Relaxed structures from a DFT study of NF3 adsorbed on Si(110), with one H on each top Si atom

They can include metastable forms and reference structures, such as a clean host or a free molecule. Learned potentials proposed many of the starting structures, and made any amorphous part.

A slab (F3H24NSi60), relaxed in r2SCAN+rVV10 with the first 24 atoms held:
88
Lattice="11.531 0 0 0 10.8715 0 0 0 27" pbc="T T F"
H 0 0.874 5
H 3.844 0.874 5
H 7.687 0.874 5
H 1.922 3.203 5
H 5.766 3.203 5
H 9.609 3.203 5
H 0 6.309 5
H 3.844 6.309 5
H 7.687 6.309 5
H 1.922 8.639 5
H 5.766 8.639 5
H 9.609 8.639 5
Si 0 0 6.214
Si 3.844 0 6.214
Si 7.687 0 6.214
Si 1.922 4.077 6.214
Si 5.766 4.077 6.214
Si 9.609 4.077 6.214
Si 0 5.436 6.214
Si 3.844 5.436 6.214
Si 7.687 5.436 6.214
Si 1.922 9.513 6.214
Si 5.766 9.513 6.214
Si 9.609 9.513 6.214
Si 0 1.359 8.129
Si 3.844 1.359 8.129
Si 7.688 1.359 8.129
Si 1.922 2.718 8.129
Si 5.766 2.717 8.127
Si 9.609 2.718 8.129
Si 0 6.795 8.129
Si 3.844 6.796 8.127
Si 7.688 6.795 8.129
Si 1.922 8.154 8.129
Si 5.766 8.154 8.129
Si 9.61 8.154 8.129
Si 0 0.001 10.048
Si 3.844 0 10.048
Si 7.688 0 10.048
Si 1.922 4.077 10.048
Si 5.766 4.078 10.044
Si 9.61 4.077 10.048
Si 0 5.436 10.049
Si 3.844 5.436 10.044
Si 7.688 5.436 10.049
Si 1.922 9.513 10.048
Si 5.766 9.513 10.049
Si 9.61 9.513 10.048
Si 0.001 1.36 11.969
Si 3.844 1.359 11.968
Si 7.687 1.36 11.967
Si 1.923 2.72 11.969
Si 5.765 2.719 11.962
Si 9.609 2.719 11.969
Si 0.001 6.795 11.969
Si 3.845 6.793 11.963
Si 7.688 6.795 11.97
Si 1.923 8.153 11.968
Si 5.766 8.153 11.968
Si 9.61 8.154 11.969
Si 1.922 4.086 13.882
Si 5.768 4.083 13.873
Si 9.61 4.086 13.881
Si 0.001 5.428 13.881
Si 3.845 5.427 13.874
Si 7.688 5.428 13.881
Si 1.924 9.521 13.879
Si 5.765 9.521 13.879
Si 9.609 9.522 13.879
Si 0.001 10.863 13.879
Si 3.845 10.865 13.88
Si 7.687 10.864 13.879
H 0.002 0.866 15.092
H 3.845 0.869 15.092
H 7.685 0.866 15.092
H 1.923 3.21 15.094
H 5.772 3.194 15.075
H 9.611 3.211 15.093
H 0 6.302 15.094
H 3.844 6.321 15.071
H 7.682 6.298 15.097
H 1.924 8.649 15.093
H 5.766 8.648 15.093
H 9.608 8.649 15.092
N 4.141 4.383 17.159
F 5.31 5.111 17.304
F 3.242 5.151 17.87
F 4.359 3.33 18.025

A slab (F3H24NSi60), relaxed in r2SCAN+rVV10 with the first 24 atoms held:
88
Lattice="11.531 0 0 0 10.8715 0 0 0 27" pbc="T T F"
H 0 0.874 5
H 3.844 0.874 5
H 7.687 0.874 5
H 1.922 3.203 5
H 5.766 3.203 5
H 9.609 3.203 5
H 0 6.309 5
H 3.844 6.309 5
H 7.687 6.309 5
H 1.922 8.639 5
H 5.766 8.639 5
H 9.609 8.639 5
Si 0 0 6.214
Si 3.844 0 6.214
Si 7.687 0 6.214
Si 1.922 4.077 6.214
Si 5.766 4.077 6.214
Si 9.609 4.077 6.214
Si 0 5.436 6.214
Si 3.844 5.436 6.214
Si 7.687 5.436 6.214
Si 1.922 9.513 6.214
Si 5.766 9.513 6.214
Si 9.609 9.513 6.214
Si 0 1.359 8.129
Si 3.843 1.359 8.129
Si 7.687 1.359 8.129
Si 1.922 2.718 8.129
Si 5.765 2.717 8.127
Si 9.609 2.718 8.129
Si 0 6.795 8.129
Si 3.843 6.796 8.128
Si 7.687 6.796 8.128
Si 1.921 8.154 8.129
Si 5.765 8.154 8.129
Si 9.609 8.154 8.129
Si -0.001 0 10.049
Si 3.843 0 10.048
Si 7.687 0 10.048
Si 1.921 4.077 10.048
Si 5.765 4.078 10.043
Si 9.609 4.077 10.048
Si -0.001 5.436 10.048
Si 3.843 5.436 10.047
Si 7.687 5.436 10.045
Si 1.921 9.513 10.048
Si 5.765 9.513 10.049
Si 9.609 9.512 10.049
Si -0.001 1.36 11.968
Si 3.844 1.36 11.967
Si 7.686 1.36 11.967
Si 1.921 2.719 11.968
Si 5.765 2.72 11.961
Si 9.608 2.72 11.969
Si -0.001 6.795 11.968
Si 3.843 6.795 11.968
Si 7.686 6.791 11.967
Si 1.921 8.154 11.968
Si 5.766 8.153 11.968
Si 9.607 8.153 11.969
Si 1.921 4.086 13.879
Si 5.763 4.084 13.872
Si 9.608 4.085 13.881
Si -0.001 5.428 13.879
Si 3.843 5.428 13.879
Si 7.686 5.427 13.88
Si 1.922 9.522 13.878
Si 5.766 9.521 13.879
Si 9.607 9.522 13.879
Si -0.001 10.863 13.878
Si 3.844 10.864 13.878
Si 7.686 10.865 13.879
H 3.845 0.866 15.092
H 7.686 0.869 15.092
H 11.53 0.865 15.092
H 1.921 3.212 15.093
H 5.754 3.189 15.069
H 9.612 3.208 15.092
H -0.001 6.302 15.092
H 3.845 6.303 15.091
H 7.687 6.313 15.083
H 1.922 8.649 15.092
H 5.766 8.647 15.093
H 9.607 8.649 15.092
F 7.614 4.041 17.14
F 5.83 5.232 17.196
N 6.369 4.081 17.743
F 6.691 4.504 19.016

A slab (F3H24NSi60), relaxed in r2SCAN+rVV10 with the first 24 atoms held:
88
Lattice="11.531 0 0 0 10.8715 0 0 0 27" pbc="T T F"
H 0 0.874 5
H 3.844 0.874 5
H 7.687 0.874 5
H 1.922 3.203 5
H 5.766 3.203 5
H 9.609 3.203 5
H 0 6.309 5
H 3.844 6.309 5
H 7.687 6.309 5
H 1.922 8.639 5
H 5.766 8.639 5
H 9.609 8.639 5
Si 0 0 6.214
Si 3.844 0 6.214
Si 7.687 0 6.214
Si 1.922 4.077 6.214
Si 5.766 4.077 6.214
Si 9.609 4.077 6.214
Si 0 5.436 6.214
Si 3.844 5.436 6.214
Si 7.687 5.436 6.214
Si 1.922 9.513 6.214
Si 5.766 9.513 6.214
Si 9.609 9.513 6.214
Si 0 1.36 8.129
Si 3.844 1.362 8.124
Si 7.688 1.36 8.129
Si 1.921 2.719 8.13
Si 5.767 2.72 8.13
Si 9.609 2.719 8.13
Si -0.001 6.794 8.129
Si 3.844 6.794 8.13
Si 7.688 6.794 8.129
Si 1.921 8.152 8.126
Si 5.766 8.152 8.127
Si 9.609 8.154 8.129
Si -0.001 0.001 10.048
Si 7.688 0.001 10.049
Si 7.688 5.436 10.05
Si 1.92 9.513 10.042
Si 5.768 9.512 10.045
Si 9.61 9.513 10.048
Si 3.844 10.865 10.035
Si 1.921 4.077 10.05
Si 5.766 4.077 10.051
Si 9.61 4.077 10.051
Si 0.001 5.438 10.051
Si 3.843 5.436 10.051
Si 3.842 1.357 11.949
Si 0 1.354 11.971
Si 7.687 1.357 11.97
Si 1.919 2.717 11.971
Si 5.766 2.717 11.971
Si 9.61 2.718 11.971
Si 0.003 6.8 11.97
Si 3.842 6.795 11.972
Si 7.689 6.797 11.969
Si 1.926 8.163 11.965
Si 5.763 8.154 11.964
Si 9.61 8.157 11.97
Si 3.846 10.843 13.847
Si 1.922 4.083 13.883
Si 5.766 4.086 13.882
Si 9.61 4.089 13.879
Si 0.003 5.43 13.88
Si 3.843 5.428 13.885
Si 7.687 5.429 13.878
Si 1.913 9.514 13.894
Si 5.775 9.511 13.886
Si 9.61 9.52 13.884
Si 7.69 10.864 13.883
Si 11.529 10.867 13.889
H 7.688 0.867 15.095
H 11.521 0.876 15.095
F 3.87 0.986 15.131
H 1.915 3.208 15.094
H 5.772 3.214 15.095
H 9.61 3.217 15.093
H 0.002 6.303 15.093
H 3.843 6.303 15.097
H 7.687 6.304 15.091
H 1.917 8.609 15.079
H 5.766 8.632 15.093
H 9.607 8.644 15.095
H 3.535 0.681 17.097
F 3.807 9.709 17.064
F 1.86 10.731 17.101
N 3.144 10.793 17.671

A slab (F3H24NSi60), relaxed in r2SCAN+rVV10 with the first 24 atoms held:
88
Lattice="11.531 0 0 0 10.8715 0 0 0 27" pbc="T T F"
H 0 0.874 5
H 3.844 0.874 5
H 7.687 0.874 5
H 1.922 3.203 5
H 5.766 3.203 5
H 9.609 3.203 5
H 0 6.309 5
H 3.844 6.309 5
H 7.687 6.309 5
H 1.922 8.639 5
H 5.766 8.639 5
H 9.609 8.639 5
Si 0 0 6.214
Si 3.844 0 6.214
Si 7.687 0 6.214
Si 1.922 4.077 6.214
Si 5.766 4.077 6.214
Si 9.609 4.077 6.214
Si 0 5.436 6.214
Si 3.844 5.436 6.214
Si 7.687 5.436 6.214
Si 1.922 9.513 6.214
Si 5.766 9.513 6.214
Si 9.609 9.513 6.214
Si 0 1.36 8.127
Si 3.844 1.362 8.125
Si 7.688 1.36 8.129
Si 1.921 2.719 8.129
Si 5.766 2.719 8.13
Si 9.609 2.719 8.13
Si -0.001 6.794 8.129
Si 3.844 6.794 8.129
Si 7.688 6.794 8.129
Si 1.921 8.152 8.127
Si 5.766 8.152 8.128
Si 9.609 8.154 8.129
Si -0.001 0 10.045
Si 7.689 0 10.048
Si 1.921 4.078 10.049
Si 7.688 5.436 10.049
Si 1.92 9.512 10.045
Si 5.768 9.512 10.046
Si 9.61 9.512 10.048
Si 3.844 10.865 10.037
Si 5.766 4.078 10.05
Si 9.61 4.077 10.051
Si 0 5.439 10.05
Si 3.843 5.437 10.05
Si 3.843 1.361 11.95
Si 7.688 1.358 11.969
Si 11.53 1.353 11.967
Si 1.917 2.717 11.968
Si 5.768 2.718 11.97
Si 9.611 2.718 11.971
Si 0.002 6.798 11.972
Si 3.841 6.795 11.972
Si 7.69 6.795 11.969
Si 1.924 8.162 11.969
Si 5.764 8.152 11.964
Si 9.61 8.156 11.971
Si 3.845 10.845 13.844
Si 11.525 0 13.887
Si 1.921 4.083 13.88
Si 5.767 4.085 13.882
Si 9.611 4.085 13.882
Si 0.002 5.429 13.882
Si 3.844 5.426 13.883
Si 7.689 5.428 13.88
Si 1.91 9.519 13.895
Si 5.774 9.515 13.882
Si 9.61 9.521 13.884
Si 7.691 10.866 13.883
H 7.687 0.868 15.095
H 11.514 0.889 15.084
F 3.868 0.964 15.146
H 1.915 3.207 15.091
H 5.771 3.211 15.094
H 9.612 3.212 15.095
H 0.003 6.302 15.095
H 3.842 6.299 15.095
H 7.688 6.303 15.091
H 1.926 8.624 15.089
H 5.758 8.641 15.094
H 9.608 8.645 15.095
H 2.817 1.434 16.79
F 1.881 10.71 17.039
F 1.094 1.861 17.404
N 2.252 1.087 17.577
